Within HSE, ordered FrCs0.5K1.5Br3 (C2/m) (remark: doubtful: it includes the strain energy of another functional's geometry) is found to have an excess enthalpy over a mechanical mixture of R-3m FrKBr2 and R-3m CsKBr2 of 0.313 meV atom⁻¹.